Sc₆As₂PSb₃ in C2/m, No. 12 | MACE-MPA-0 (machine-learned potential) | G_Hill 44.00 GPa | Hill-averaged Young's modulus 110.2 GPa | ω_max(Γ) of the simulation cell 282.4 cm-1 | alloy formation enthalpy from the R3̄m parent compounds Sc₂AsSb and Sc₂PSb 2.382 meV/atom | polycrystalline Poisson's ratio ν (Hill average) 0.253 | polycrystalline longitudinal elastic wave velocity v_l 5.161 km s⁻¹
Li₃MgW₂Pd₁₈ in I4mm, No. 107 | MACE-MPA-0 (machine-learned potential) | G_Hill 58.20 GPa | Hill-averaged Young's modulus 151.9 GPa | ω_max(Γ) of the simulation cell 339.8 cm-1 | alloy formation enthalpy from the P4/mmm parent compounds Mg₂WPd₉ and Li₂WPd₉ 0.090 meV/atom | polycrystalline Poisson's ratio ν (Hill average) 0.305 | polycrystalline longitudinal elastic wave velocity v_l 4.421 km s⁻¹
Nb₆MoCr in I4/mmm, No. 139 | SevenNet-0 (machine-learned potential) | G_Hill 10.30 GPa | Hill-averaged Young's modulus 30.37 GPa | elastic stiffness coefficient c11 215.5 GPa | elastic stiffness coefficient c12 209.4 GPa | elastic stiffness coefficient c13 172.9 GPa | elastic stiffness coefficient c33 222.9 GPa
Cu2Bi2O2SSe in P4mm | rVV10 | G_Hill 29.34 GPa | Hill-averaged Young's modulus 78.07 GPa | elastic stiffness coefficient c11 136.8 GPa | elastic stiffness coefficient c12 56.75 GPa | elastic stiffness coefficient c13 55.94 GPa
Zr3Ir2RhGa3 in P-62m | PET-OMat-S (machine-learned potential) | G_Hill 66.52 GPa | Hill-averaged Young's modulus 174.6 GPa | elastic stiffness coefficient c11 254.6 GPa | elastic stiffness coefficient c12 115.6 GPa | elastic stiffness coefficient c13 126.5 GPa | elastic stiffness coefficient c33 172.6 GPa
MgScIrNi in F-43m | PET-OMat-S (machine-learned potential) | G_Hill 47.85 GPa | Hill-averaged Young's modulus 127.4 GPa | elastic stiffness coefficient c11 159.2 GPa | elastic stiffness coefficient c12 108.9 GPa | elastic stiffness coefficient c44 73.54 GPa | polycrystalline Poisson's ratio ν (Hill average) 0.331
CuSn₄ in Ccce, No. 68 | PET-OMAD-S (machine-learned potential) | G_Hill 11.28 GPa | Hill-averaged Young's modulus 31.71 GPa | ω_max(Γ) of the simulation cell 159.0 cm-1 | polycrystalline Poisson's ratio ν (Hill average) 0.406 | polycrystalline longitudinal elastic wave velocity v_l 3.041 km s⁻¹ | transverse sound velocity v_t of the polycrystalline aggregate 1.212 km s⁻¹
NaMg₂AlSe₄ in I4̄2m, No. 121 | GGA-PBEsol | G_Hill 11.37 GPa | Hill-averaged Young's modulus 31.07 GPa | elastic stiffness coefficient c11 66.22 GPa | elastic stiffness coefficient c12 35.15 GPa | elastic stiffness coefficient c13 37.33 GPa | elastic stiffness coefficient c33 34.74 GPa
Mn3Fe5Co in Imm2 | PET-OMat-S (machine-learned potential) | G_Hill 80.14 GPa | Hill-averaged Young's modulus 205.8 GPa | ω_max(Γ) of the simulation cell 283.8 cm-1 | polycrystalline Poisson's ratio ν (Hill average) 0.284 | polycrystalline longitudinal elastic wave velocity v_l 5.681 km s⁻¹ | transverse sound velocity v_t of the polycrystalline aggregate 3.119 km s⁻¹
Sn₂PbP₂Se₆ in P3̄, No. 147 | PET-OMAD-S (machine-learned potential) | G_Hill 11.29 GPa | Hill-averaged Young's modulus 30.76 GPa | elastic stiffness coefficient c11 51.04 GPa | elastic stiffness coefficient c12 35.07 GPa | elastic stiffness coefficient c13 25.69 GPa | elastic stiffness coefficient c33 59.55 GPa
ordered Cd₀.₈Zn₀.₂S₀.₈Se₀.₂ in R3m, No. 160 | Stillinger-Weber (force field) | G_Hill 40.23 GPa | Hill-averaged Young's modulus 99.78 GPa | elastic stiffness coefficient c11 120.9 GPa | elastic stiffness coefficient c12 36.92 GPa | elastic stiffness coefficient c13 33.73 GPa | elastic stiffness coefficient c33 125.1 GPa
ordered CdS₀.₆Te₀.₄ in Imm2, No. 44 | Stillinger-Weber (force field) | G_Hill 29.24 GPa | Hill-averaged Young's modulus 73.82 GPa | polycrystalline Poisson's ratio ν (Hill average) 0.262 | polycrystalline longitudinal elastic wave velocity v_l 4.107 km s⁻¹ | transverse sound velocity v_t of the polycrystalline aggregate 2.331 km s⁻¹ | θ_D^el 253.5 K
VCr₂Co₅ in I4/mmm, No. 139 | SevenNet-0 (machine-learned potential) | G_Hill 51.19 GPa | Hill-averaged Young's modulus 139.9 GPa | elastic stiffness coefficient c11 268.8 GPa | elastic stiffness coefficient c12 89.88 GPa | elastic stiffness coefficient c13 162.1 GPa | elastic stiffness coefficient c33 215.3 GPa
ordered LaAl₀.₇₅In₀.₂₅Se₂ in Cm, No. 8 | PET-OMat-S (machine-learned potential) | G_Hill 31.44 GPa | Hill-averaged Young's modulus 79.27 GPa | ω_max(Γ) of the simulation cell 313.9 cm-1 | alloy formation enthalpy from the Pmc21 parent compounds LaInSe₂ and LaAlSe₂ 2.975 meV/atom | polycrystalline Poisson's ratio ν (Hill average) 0.261 | polycrystalline longitudinal elastic wave velocity v_l 4.160 km s⁻¹
ordered Ba₀.₅Sr₁.₅RhH₅ in Pmm2, No. 25 | PET-OMat-S (machine-learned potential) | G_Hill 21.16 GPa | Hill-averaged Young's modulus 53.53 GPa | ω_max(Γ) of the simulation cell 1753 cm-1 | alloy formation enthalpy from the I4mm parent compounds Sr₂RhH₅ and Ba₂RhH₅ 7.909 meV/atom | polycrystalline Poisson's ratio ν (Hill average) 0.265 | polycrystalline longitudinal elastic wave velocity v_l 3.887 km s⁻¹
ordered Ba₀.₅Ca₀.₅AgAs in P3̄m1, No. 164 | GGA-PBEsol | G_Hill 33.35 GPa | Hill-averaged Young's modulus 83.59 GPa | elastic stiffness coefficient c11 131.6 GPa | elastic stiffness coefficient c12 47.93 GPa | elastic stiffness coefficient c13 31.01 GPa
KPbF₂Br in Cmcm, No. 63 | PET-MAD-S 1.6 (machine-learned potential) | G_Hill 9.60 GPa | Hill-averaged Young's modulus 25.66 GPa | polycrystalline Poisson's ratio ν (Hill average) 0.336 | polycrystalline longitudinal elastic wave velocity v_l 2.712 km s⁻¹ | transverse sound velocity v_t of the polycrystalline aggregate 1.347 km s⁻¹ | θ_D^el 158.6 K
Sr₂ZnSbP in Ima2, No. 46 | MACE-MPA-0 (machine-learned potential) | G_Hill 19.00 GPa | Hill-averaged Young's modulus 49.18 GPa | ω_max(Γ) of the simulation cell 212.4 cm-1 | alloy formation enthalpy from the Ibam parent compounds Sr₂ZnSb₂ and Sr₂ZnP₂ 39.32 meV/atom | polycrystalline Poisson's ratio ν (Hill average) 0.294 | polycrystalline longitudinal elastic wave velocity v_l 3.805 km s⁻¹
CaZnSiGeN₄ in I4̄, No. 82 | GGA-PBEsol | G_Hill 62.45 GPa | Hill-averaged Young's modulus 164.8 GPa | elastic stiffness coefficient c11 274.4 GPa | elastic stiffness coefficient c12 99.27 GPa | elastic stiffness coefficient c13 138.0 GPa | elastic stiffness coefficient c33 144.8 GPa
CdPbS₂ in C2/m, No. 12 | HSE | G_Hill 26.94 GPa | Hill-averaged Young's modulus 70.75 GPa | polycrystalline Poisson's ratio ν (Hill average) 0.313 | polycrystalline longitudinal elastic wave velocity v_l 3.818 km s⁻¹ | transverse sound velocity v_t of the polycrystalline aggregate 1.992 km s⁻¹ | θ_D^el 231.8 K
Ba₂Y₂Ge₂O in I4/mmm, No. 139 | GGA-PBEsol | G_Hill 32.78 GPa | Hill-averaged Young's modulus 80.08 GPa | elastic stiffness coefficient c11 118.0 GPa | elastic stiffness coefficient c12 40.73 GPa | elastic stiffness coefficient c13 17.54 GPa | elastic stiffness coefficient c33 67.82 GPa
ordered RbNa₀.₅Li₀.₅CuAs in Pm, No. 6 | GGA-PBEsol | G_Hill 10.50 GPa | Hill-averaged Young's modulus 26.99 GPa | ω_max(Γ) of the simulation cell 300.1 cm-1 | alloy formation enthalpy from the P21/m parent compounds RbNaCuAs and RbLiCuAs 14.57 meV/atom | polycrystalline Poisson's ratio ν (Hill average) 0.285 | polycrystalline longitudinal elastic wave velocity v_l 3.042 km s⁻¹
Sr₄Ag in Fdd2, No. 43 | PET-OMat-S (machine-learned potential) | G_Hill 6.22 GPa | Hill-averaged Young's modulus 16.26 GPa | polycrystalline Poisson's ratio ν (Hill average) 0.307 | polycrystalline longitudinal elastic wave velocity v_l 2.687 km s⁻¹ | transverse sound velocity v_t of the polycrystalline aggregate 1.417 km s⁻¹ | θ_D^el 128.8 K
ordered AgAlSe₁.₅S₀.₅ in C2, No. 5 | GGA-PBEsol | G_Hill 17.09 GPa | Hill-averaged Young's modulus 45.52 GPa | ω_max(Γ) of the simulation cell 411.8 cm-1 | alloy formation enthalpy from the I4̄2d parent compounds AgAlS₂ and AgAlSe₂ 2.443 meV/atom | polycrystalline Poisson's ratio ν (Hill average) 0.332 | polycrystalline longitudinal elastic wave velocity v_l 3.744 km s⁻¹